monoclinic ordered Zr₀.₅Ti₀.₅Te₂ in No. 10, Co_Ti, 1 out of 4; optB86b-vdW (remark: doubtful: it includes the strain energy of another functional's geometry); substitution energy 2.4 eV
hexagonal Ba₂CuZn in No. 194, Cd_Cu, 1 out of 8; SevenNet-l3i5 (machine-learned potential); substitution energy -0.5 eV
MgCo6Zn6 in C2/m, Au substituting for Co (site 1 of 2), 1 in 12; GGA-PBEsol; substitution energy -0.1 eV
tetragonal ZrIr₅P in No. 123, Nb_Zr, 1 out of 4; HSE; substitution energy 0.4 eV
tetragonal AcZnPO in No. 129, S_P, 1 out of 8; BEEF-vdW (remark: doubtful); substitution energy -0.5 eV
Y8GaP3Se4 in R-3m, Cl substituting for Se (site 2 of 2), 1 in 8; GGA-PBEsol; substitution energy 0.6 eV
Pt5Pd7 in Cm, Ag substituting for Pd (site 4 of 7), 1 in 21; HSE; substitution energy 0.1 eV
cubic ZrCu₄Al in No. 216, Sn_Al, 1 out of 4; GGA-PBEsol; substitution energy 0.6 eV
2H-CuAlO₂ in No. 194, Fe_Al, 1 out of 8; r²SCAN+rVV10; substitution energy 4.6 eV
monoclinic ordered NbAs₀.₅P₀.₅ in No. 5, C_P (site 2 of 2), 1 out of 9; HSE (remark: doubtful: it includes the strain energy of another functional's geometry); substitution energy 3.0 eV
Hf2Zr2S5Se3 in P3m1, As substituting for S (site 5 of 5), 1 in 15; r²SCAN+D3(BJ); substitution energy 3.1 eV
tetragonal Hf₅Al₁₁ in No. 99, Sn_Al (site 2 of 7), 1 out of 22; r²SCAN; substitution energy 1.0 eV